bismuth arsenate (I4₁/amd, no. 141), (100) face by r²SCAN => surface energy per unit area 0.41 J m⁻²
Ti₃BeP₂ (Pnma, no. 62), (101) face by r2SCAN+rVV10 => surface energy per unit area 2.47 J m⁻²
beryllium diphosphide (I4₁/amd, no. 141), (102) face by r²SCAN => surface energy per unit area 1.11 J m⁻²
Li₂(BF₄)F (C2/c, no. 15), (021) face by r²SCAN (remark: perhaps lowered by a distortion) => surface energy per unit area 0.19 J m⁻²
AgCu2AsSe4 (I-42m), (001) surface by r2SCAN+rVV10 => surface energy per unit area 0.47 J m⁻²
scandium digermanide (Cmcm, no. 63), (151) face by PBEsol => surface energy per unit area 1.26 J m⁻²
TiPtZn₂ (Fm3̄m, no. 225), (211) face by r²SCAN => surface energy per unit area 1.45 J m⁻²
SmBi₃O₄Cl₄ (P4mm, no. 99), (101) face by r²SCAN => surface energy per unit area 0.61 J m⁻²
Ba₃Rh₄Zn₄ (I4̄3m, no. 217), (321) face by r²SCAN => surface energy per unit area 1.03 J m⁻²
NbSe3 (P21/m), (10-2) surface by r2SCAN+rVV10 => surface energy per unit area 0.19 J m⁻²
SrPd₂As₂ (I4/mmm, no. 139), (104) face by r2SCAN+rVV10 => surface energy per unit area 0.91 J m⁻²
LaPdIn4 (Cmcm), (112) surface by RPBE => surface energy per unit area 0.56 J m⁻²
MgCu2-type YFe₂, (311) face by r2SCAN+rVV10 => surface energy per unit area 1.67 J m⁻²
Mg₃Pt (P6₃cm, no. 185), (0001) face by r²SCAN => surface energy per unit area 0.94 J m⁻²
antiperovskite Ca3BiN (Pm-3m), (100) surface by r2SCAN+rVV10 (remark: may be polar) => surface energy per unit area 1.11 J m⁻²
N₂S₃O (Cc, no. 9), (130) face by r2SCAN+rVV10 (remark: perhaps lowered by a distortion) => surface energy per unit area 0.21 J m⁻²
Ca₄Al₁₅ (R3̄m, no. 166), (011̄2) face by r²SCAN => surface energy per unit area 0.60 J m⁻²
Pt2Ge3 (Pnma), (301) surface by r²SCAN => surface energy per unit area 1.14 J m⁻²
Sc3Al5O12 (Ia-3d), (110) surface by r²SCAN => surface energy per unit area 2.19 J m⁻²
antifluorite rubidium selenide (Fm3̄m, no. 225), (110) face by r²SCAN => surface energy per unit area 0.22 J m⁻²
Ba₇Sr(O₂)₈ (I4̄2m, no. 121), (001) face by r²SCAN => surface energy per unit area 0.34 J m⁻²
Cd₅Se₄S (P3m1, no. 156), (112̄0) face by r2SCAN+rVV10 => surface energy per unit area 0.45 J m⁻²
KPbVO₄ (Pnma, no. 62), (011) face by r²SCAN => surface energy per unit area 0.37 J m⁻²
CoSbSe (P2/m, no. 10), (102) face by r²SCAN => surface energy per unit area 0.76 J m⁻²